First-principles data

We ran rev-vdW-DF2 on the elementary reaction SiHCl3* → SiCl3* + H* on the Si-terminated (111) surface of C54-phase TiSi2 at a preadsorbed F coverage of 13.2 nm⁻² (1.36 nm² cell) (remark: the barrier may be too high, as the path starts above the reactants' lowest state; the surface itself rearranges; counts from the reactant's rearranged layer; the top may be too high, as its layer is in a higher form than the reactant's; the search may have missed a lower arrangement of the layer; may include a further rebuilding of the surface; the layer is metastable) and found that its stretched Si-H bond length in the TS geometry (bond breaking) is 2.00 Å, its absolute value of the transition-state imaginary frequency, frozen slab is 830 cm-1, its Bader charge on the adsorbate in the transition state (net) is -0.42 e and its ΔZPE‡ (forward) is -0.10 eV.